Computed values

We ran DD-r2SCANH on berndtite (SnS2) (space group P-3m1) (-1.5% biaxial strain in the (0001) plane) and found that its calculated band-gap energy is 2.56 eV. Experiment gives unstrained SnS2 (hexagonal, P-3m1) a band gap of 2.3 eV.
We ran r2SCAN+D3(BJ) on KNbSe3 (space group R-3) and found that its average volume per atom is 28.0 Å³ per atom.
When Mg3GaO (space group Pm-3m) is calculated with HSE06 (remark: without LO-TO splitting), the top zone-centre optical mode is 376 cm⁻¹.
When sphalerite-type CdSe is calculated with LDA, the reciprocal of the direction-averaged inverse hole effective mass is 0.114 m0, the arithmetic mean of the Voigt and Reuss shear moduli is 16.52 GPa, the Hill-averaged Young's modulus is 45.27 GPa, the elastic constant C11 is 70.99 GPa, the elastic constant C12 is 51.95 GPa and the elastic constant C44 is 23.88 GPa. As measured, CdSe (F-43m) has a Young's modulus of 53 GPa (film, on GaSb (211)B substrate, nanoindentation). As measured, CdSe (P63mc) has a hole mass of 0.6 m_e (density-of-states) and a shear modulus of 15.3 GPa.